Within PBEsol, a 2-atom Au cluster on bare RuO2(110) (unreacted with the surface) (remark: the same calculation in r2SCAN+rVV10 missed its lab check; the slab's magnetism may be an artefact) is found to have an energy of the heaped or upright form less the flat-lying form of 1.42 eV. Mn cluster with 3 atoms on Ag(111) (unreacted with the surface) was studied in RPBE (remark: the same calculation in r2SCAN+rVV10 missed its lab check), where its energy of the heaped or upright form less the flat-lying form equals 0.81 eV.